Calculated properties

When NiPtCo (010) (Imm2, #44) (9.1 Å thick film) is calculated with EAM (force field), the γ_surf is 2.41 J m⁻². When Cu₂KRbO₄ (Amm2, #38) is calculated with PBEsol, the heat of formation is -1.06 eV/atom. We ran PBEsol+U on ordered Mg₀.₅Zn₀.₅O (Cmmm, #65) and found that its calculated E_g is 2.26 eV. In the lab, Mg0.5Zn0.5O (alloy) shows a band gap of 4.5 eV (film, metastable solid solution). We ran PBEsol on ScInN2 (Pmmn) and found that its mean high-frequency relative permittivity is 9.273 and its directionally averaged long-wavelength refractive index is 3.045. We ran PBE on the (110) surface of anatase TiO2 (I41/amd) (5.3 Å film) (remark: doubtful: it includes the strain energy of another functional's geometry) and found that its γ_surf is 0.90 J m⁻². As measured, TiO2 (anatase, I41/amd) has a mean surface energy of 0.7 J/m². When a sheet of SnSi₃H (outermost H replaced by F) is calculated with r2SCAN, the electron affinity (EA) is 5.83 eV. When a (10-10) film of GaP (gallium(III) phosphide) (about 10 Å thick, with nitrogen in place of the outermost phosphorus) is calculated with PBEsol, the calculated direct gap E_g,dir is 0.794 eV. We ran r2SCAN on the V(Se)⁰ defect in a sheet of SnHf₃Se₂S₆ (supercell size: 36 atoms) and found that its electron affinity (EA) is 5.41 eV. When corundum vanadium trioxide (0001) (9.5 Å thick film) is calculated with PBE, the WF is 2.78 eV. Experiment gives V2O3 (R-3c) a work function of 4.9 eV (average for clean surface). When the V(Sc)⁰ defect in spinel MnSc₂Se₄ (supercell size: 28 atoms) is calculated with PBE, the calculated largest energy gap near the Fermi level is 0.325 eV and the calculated energy gap between occupied and unoccupied states is 0.000 eV. When SnPbSSe (112̄0) (R3m, #160) (8.4 Å thick film) is calculated with PBEsol, the mean nearest-neighbour distance is 2.692 Å, the distance between the top and bottom atomic planes of the slab is 6.471 Å and the shortest nearest-neighbor distance is 2.624 Å. We ran PBEsol+D3(BJ) on the Mg(Cd)⁰ defect in ZnCdMg₂O₄ (P4mm, #99) (supercell size: 32 atoms) and found that its calculated largest energy gap near the Fermi level is 0.440 eV and its calculated energy gap between occupied and unoccupied states is 0.440 eV.